Calculated properties

Task: estimate the r2SCAN on HSE06 geometries result for a germanium atom occupying an aluminum lattice site neighboring a vacant nitrogen site in aluminum nitride (charge -3, spin 1/2, about Cs symmetry, nucleus: Al with 4 N at 1.81 to 1.94 Å, 3.27 Å from the atom with the most spin, mean of 2 alike) (remark: the isotropic part lacks core polarization).
Answer: isotropic component of the aluminum-27 hyperfine interaction -5.14 MHz and ²⁷Al anisotropic hyperfine constant b (A∥ = a + 2b) 0.22 MHz

Q: What does PBEsol on HSE06 geometries give for a carbon atom occupying an oxygen lattice site neighboring a calcium atom occupying an aluminum lattice site in sapphire (aluminum oxide) (charge 0, spin 1/2, about C1 symmetry, nucleus: Al with 6 O at 1.84 to 2.02 Å, 2.56 Å from the atom with the most spin) (remark: this charge is never the stable one; the isotropic part lacks core polarization)?
A: The isotropic component of the aluminum-27 hyperfine interaction is 22.9 MHz and the ²⁷Al anisotropic hyperfine constant b (A∥ = a + 2b) is 1.50 MHz.